According to DFT (r2SCAN), the (001) surface of GdP (Fm-3m) (11.3 Å film) has a work function Φ of 3.95 eV.

According to hybrid DFT (HSE06), the (001) surface of Ti2TaW2Mo4 (C2/m) (20.1 Å film) has a work function Φ of 4.65 eV.

At the DFT-PBEsol level, hcp Ru (10-11) (d_slab = 6.1 Å) shows a work function Φ of 5.02 eV. When Ru (hexagonal close packed, P63/mmc) is measured, the work function is 4.71 eV.

At the DFT-PBEsol level, BaMg (1 0 1) (P4/mmm, no. 123) (d_slab = 12.1 Å) shows a work function Φ of 2.53 eV.

At the MS-PBEl level, the (010) surface of IrCuB (Fdd2) (9.9 Å film) shows a work function Φ of 5.17 eV.

At the optB88-vdW level, Ba3Ge4 (0 1 0) (Immm, no. 71) (d_slab = 5.0 Å) shows a work function Φ of 2.43 eV.

At the r²SCAN+SOC level, LaYRuCu (1 1 0) (F-43m, no. 216) (d_slab = 4.9 Å) shows a work function Φ of 2.69 eV.

At the DFT-PBEsol level, the (010) surface of In5P2Sb3 (Immm) (5.8 Å film) (remark: doubtful) shows a work function Φ of 4.84 eV.

According to DFT (r2SCAN), Ti2FePt (1 1 0) (P4/mmm, no. 123) (d_slab = 6.0 Å) has a work function Φ of 4.43 eV.

At the DFT (r2SCAN) level, a (10-10) film of Pd4Cu3Ga2 (about 7 Å thick (on the ordered crystal's own axes), with Zn for the outermost Cu) shows a work function Φ of 4.56 eV.

According to MGGAC, TiPtAuCu (1 0 0) (I-4m2, no. 119) (d_slab = 11.7 Å) has a work function Φ of 4.90 eV.

At the DFT-PBEsol level, the (010) surface of SnHgS2 (P-1) (10.4 Å film) shows a work function Φ of 4.98 eV.

At the hybrid DFT (HSE06) level, WPd4 (10-11) (R-3m, no. 166) (d_slab = 9.5 Å) shows a work function Φ of 4.66 eV.

According to HISS, BaYCo4P4 (1 0 1) (P4/mmm, no. 123) (d_slab = 3.5 Å) (remark: doubtful) has a work function Φ of 4.28 eV.

At the optB88-vdW level, MgZrPdCu (1 1 0) (F-43m, no. 216) (d_slab = 6.8 Å) shows a work function Φ of 3.94 eV.

According to mBEEF, the (10-10) surface of Ru2RhAl3 (P-3m1) (10.9 Å film) has a work function Φ of 4.55 eV.

At the optPBE-vdW level, Sc2NbSi2 (1 0 1) (P4/mbm, no. 127) (d_slab = 13.0 Å) shows a work function Φ of 3.84 eV.

According to DFT-PBEsol, Mg4Ag3Sn (11-20) (R-3m, no. 166) (d_slab = 4.7 Å) has a work function Φ of 3.94 eV.

At the DFT-PBEsol level, a (110) film of RuPtP (about 8 Å thick, with Ni for the outermost Pt) shows a work function Φ of 4.74 eV.

According to hybrid DFT (HSE06), Pd4Sn (1 0 0) (Fdd2, no. 43) (d_slab = 4.8 Å) (remark: doubtful: the cells may differ in a second way, such as a distortion that only some of them made, so their differences needn't come from the stated change) has a work function Φ of 5.06 eV.

According to hybrid DFT (HSE06), Sc2HfIn (1 1 0) (P4/mmm, no. 123) (d_slab = 4.6 Å) has a work function Φ of 3.70 eV.

At the hybrid DFT (HSE06) level, Be2Hf (11-20) (P6/mmm, no. 191) (d_slab = 15.1 Å) shows a work function Φ of 4.30 eV.

At the DFT-PBEsol level, the (11-20) surface of Co2MoSi3 (R3m) (7.6 Å film) shows a work function Φ of 4.74 eV.

According to hybrid DFT (HSE06), the (100) surface of YScAs (P4/nmm) (6.1 Å film) has a work function Φ of 3.48 eV.

At the r²SCAN+rVV10 level, Ni6ZnGa8 (0001) (R-3, no. 148) (d_slab = 9.7 Å) shows a work function Φ of 4.60 eV.

According to DFT (r2SCAN), Zr2TaC2N (11-20) (P3m1, no. 156) (d_slab = 6.5 Å) has a work function Φ of 3.28 eV.

According to DFT (r2SCAN), the (001) surface of MgRh2Si (Cmcm) (10.5 Å film) has a work function Φ of 3.97 eV.

According to DFT-PBEsol, a (100) slab of Co3Ga (approx. thickness 7 Å, Al instead of the outermost Ga) has a work function Φ of 4.78 eV.

At the N12 level, Mg4In5Ga (1 0 1) (P4/mmm, no. 123) (d_slab = 12.8 Å) (remark: doubtful: the cells may differ in a second way, such as a distortion that only some of them made, so their differences needn't come from the stated change) shows a work function Φ of 3.46 eV.

According to MS-B86bl, Cr3Pd2 (1 1 0) (I4/mmm, no. 139) (d_slab = 5.9 Å) (remark: doubtful: the cells may be in different spin or electronic states, so their differences needn't come from the stated change) has a work function Φ of 4.35 eV.

At the hybrid DFT (HSE06) level, CdBiSb (11-20) (P3m1, no. 156) (d_slab = 8.5 Å) shows a work function Φ of 4.22 eV.

According to rev-vdW-DF2, a 2D sheet of HfZrS3Te (Pm, no. 6) (1-layer-thick film) (remark: doubtful) has a work function Φ of 5.14 eV.